Simulation summary

* trigonal Ti9C6Sb2 (P-31m): r2SCAN mean atomic volume 14 Å3/atom
* triclinic Ti15Sn4WO40 (P1): r²SCANh density 5.19 g/cm³
* tau-Co23B6: r2SCAN density 8.45 g/cm³, E_hull (compound itself excluded from the hull) 34 meV atom⁻¹, cohesive energy E_c 5.11 eV/atom, density of states at the Fermi energy 0.78 per eV per atom
* tetragonal LaOBr (I4/mmm): r2SCAN density 4.69 g/cm³, E_hull (compound itself excluded from the hull) 23 meV atom⁻¹, cohesive energy E_c 5.97 eV/atom; vs experiment: LaOBr (PbFCl type, P4/nmm): density = 6.11 g/cm³ (X-ray density from lattice constants, X-ray diffraction)
* monoclinic V3Ni10Ga (C2/m): r2SCAN calculated bandgap 0.0 eV
* CeGeO4 (I41/amd): r2SCAN mean atomic volume 14 Å3/atom
* orthorhombic BaTa2O6 (Pbam): r²SCAN, of the electrons alone, at long wavelengths birefringence Δn 0.185, n 2.123
* tetragonal Sc6Ni3Zn2 (I4/mmm): r2SCAN density 4.99 g/cm³, E_hull (compound itself excluded from the hull) 19 meV atom⁻¹, cohesive energy E_c 4.13 eV/atom, density of states at the Fermi energy 0.69 per eV per atom
* tetragonal Fe4CoSiB2 (I4/mcm), elements: metals: r2SCAN E_form of the lowest-energy stoichiometric antisite pair -0.35 eV
* pyrochlore Tm2Pt2O7: HSE06 (remark: 4f levels left out) calculated bandgap 3.3 eV
* triclinic NaWS3 (P-1): G0W0@r²SCAN (with r²SCAN's spin-orbit coupling added) calculated smallest direct gap from G0W0 with spin-orbit coupling 2.57 eV, calculated difference between the direct and fundamental band gaps (G0W0+SOC) 0.10 eV
* trigonal Bi2NiO6 (P-31m): r²SCAN+U net magnetization 0.0 Bohr magnetons per atom
* cubic Ge4Re3Te3 (Im-3m): r²SCAN+rVV10, with faces that a learned potential relaxed and DFT didn't energy of formation of a 5 nm nanocrystal based on surface slabs optimised with an ML potential instead of DFT 0.280 eV/atom
* KNdTe2 (R-3m): r²SCAN+rVV10 (remark: 4f levels left out) calculated bandgap 1.5 eV
* tetragonal Cu2CdSiO4 (I-42m): r2SCAN density 5.75 g/cm³, E_hull (compound itself excluded from the hull) 175 meV atom⁻¹, cohesive energy E_c 4.59 eV/atom
* tetragonal Sn(SO4)F2(0 0 1) (P4/n): band alignment in G0W0 (on r²SCAN's bands) IP (G0W0) 12.55 eV, EA (G0W0, most stable surface) 3.96 eV
* rhombohedral MnFe3NiAl3 (R-3m), neutral Fe monovacancy, in the iron-rich limit: r2SCAN formation energy E_f 0.7 eV
* CsBa8O8 (Cmmm): r²SCAN+rVV10 ΔE_f -2.6 eV/atom
* NASICON NaTi2(PO4)3: HSE06 calculated bandgap 4.3 eV
* orpiment (As2S3) (P2_1/c), As-on-S antisite defect: the study of a defect (r²SCAN+rVV10, along one configuration coordinate) defect luminescence FWHM at room temperature 0.28 eV, HR factor of the defect 9.8
* monoclinic Zn3Ga2Sn2SiN8(0 1 0) (Pc): r2SCAN E_surf 1.8 J/m^2
* orthorhombic Cs2SrI4 (Pbam): r2SCAN mean atomic volume 54 Å3/atom
* orthorhombic RhIrPt (Cmcm): r2SCAN shear modulus μ 146 GPa, Young's modulus 377 GPa
* monoclinic MgInF5 (C2/c): HSE06 calculated bandgap 7.1 eV